Simulation summary

DFT-PBEsol predicts that a neutral phosphorus vacancy defect (VP) (next to 1 Al and 3 In) in triclinic Al5In2P3As4 (No. 1) (42 atoms per supercell) has a computed largest gap near E_F of 0.302 eV and a computed E_LUMO − E_HOMO of 0.000 eV.
DFT (LDA) predicts that a (11-20)-oriented surface of rhombohedral Ti2RhNiSb2 (titanium rhodium nickel antimonide) (No. 160) (t_film = 6.3 Å) has a work function Φ of 4.20 eV.